Simulation summary

Formula & Space group & Functional & Reflectance (450 nm) [%] & Reflectance (550 nm) [%] & Reflectance (633 nm) [%] & Reflectance (650 nm) [%] \\
\hline
titanium monosilicide & Cmcm & r²SCAN & 46 & 48 & 51 & 51 \\
MnPd$_{4}$Al$_{3}$ & R$\bar{3}$m & r²SCAN & 37 & 50 & 59 & 62 \\
Sc$_{8}$MgC$_{5}$ & C2/m & r²SCAN & 37 & 39 & 40 & 42 \\
YScPtAu & P4mm & r²SCAN & 23 & 42 & 52 & 55 \\
cobalt digermanide & Cmce & r²SCAN & 48 & 46 & 42 & 42 \\
NiPtZn$_{6}$ & Fmmm & r²SCAN & 61 & 67 & 67 & 68 \\
LaAlSi & I$\bar{4}$m2 & r²SCAN & 45 & 48 & 50 & 52 \\
ZnZr4S8 & R-3m & r²SCAN & 39 & 30 & 22 & 22 \\
LaMg$_{3}$Pd$_{2}$ & P6/mmm & r²SCAN & 44 & 56 & 67 & 69 \\
Ti5Zn2Sn & I4/mmm & r²SCAN & 49 & 52 & 52 & 53 \\
La6Ge3TeSe2 & C2/m & r2SCAN+rVV10 & 35 & 30 & 31 & 32 \\
V$_{2}$MoB$_{6}$ & P6/mmm & r²SCAN & 49 & 56 & 70 & 73 \\
LaNiRh & Imma & r²SCAN & 52 & 52 & 58 & 59 \\
Sc$_{4}$SiTe$_{2}$Se & P2/m & r²SCAN & 31 & 35 & 39 & 39 \\
Sc$_{2}$MgRh$_{2}$ & P4/mbm & r²SCAN & 48 & 50 & 50 & 49 \\
Pd$_{2}$IrSe$_{2}$ & Ibam & r²SCAN & 50 & 53 & 52 & 53 \\